DFT results

1. Fe2 Li1 Mn1 O4 (I-4m2, no. 119): r2SCAN density ρ 5.16 g/cm^3, cohesive energy per atom 4.92 eV/atom, DOS(E_F) 0.438 per eV per atom
2. Fe1 N1 Ni1 (P4/mmm, no. 123): r2SCAN density ρ 7.31 g/cm^3, signed distance to the hull of all other phases (positive above) 92 meV per atom, cohesive energy per atom 4.73 eV/atom, DOS(E_F) 0.58 per eV per atom
3. Cd1 O8 Th1 V2 (I-4m2, no. 119): r2SCAN+rVV10 density ρ 5.74 g/cm^3, signed distance to the hull of all other phases (positive above) -19 meV per atom, cohesive energy per atom 6.20 eV/atom
4. Cu2 Ge1 Se3 (P3, no. 143): r2SCAN density ρ 5.53 g/cm^3, signed distance to the hull of all other phases (positive above) 93 meV per atom, cohesive energy per atom 3.42 eV/atom, DOS(E_F) 0.47 per eV per atom; vs lab value: Cu2 Ge1 Se3 (tetragonal): density 5.57 g/cm³ (directly measured)
5. Ce1 I1 Na1 O6 (P312, no. 149): r2SCAN density ρ 4.69 g/cm^3, signed distance to the hull of all other phases (positive above) 142 meV per atom, cohesive energy per atom 4.23 eV/atom
6. B12 Mg1 S6 (R-3m, no. 166), spin polarization neglected: PBE density ρ 2.43 g/cm^3, cohesive energy per atom 5.31 eV/atom
7. Na3MgNbO5 (C2): r2SCAN density ρ 3.91 g/cm^3, signed distance to the hull of all other phases (positive above) 28 meV per atom, cohesive energy per atom 5.07 eV/atom
8. Be2 Br1 I3 (C2, no. 5): r2SCAN+rVV10 density ρ 4.35 g/cm^3, signed distance to the hull of all other phases (positive above) 15 meV per atom, cohesive energy per atom 3.03 eV/atom
9. rhombohedral EuOF: r2SCAN density ρ 7.37 g/cm^3, signed distance to the hull of all other phases (positive above) -53 meV per atom, cohesive energy per atom 5.59 eV/atom; vs lab value: EuOF (phase not stated): density 7.37 g/cm³
10. Mg1 Sn1 Sr1 (Pnma, no. 62): PBE density ρ 4.26 g/cm^3, cohesive energy per atom 2.66 eV/atom, DOS(E_F) 0.09 per eV per atom
11. Ba1 O6 Te1 Ti1 (P312, no. 149): PBE density ρ 4.85 g/cm^3, signed distance to the hull of all other phases (positive above) -40 meV per atom, cohesive energy per atom 5.38 eV/atom
12. As1 Pd1 Y1 (P63mc, no. 186): r2SCAN density ρ 7.51 g/cm^3, signed distance to the hull of all other phases (positive above) 17 meV per atom, cohesive energy per atom 4.99 eV/atom, DOS(E_F) 0.12 per eV per atom